Calculated properties

Ag2Al2SSe3 (C2, #5) | WC (remark: doubtful: it includes the strain energy of another functional's geometry) | E_mix (ref. AgAlS2 and AgAlSe2, both I-42d): 2.103 meV/atom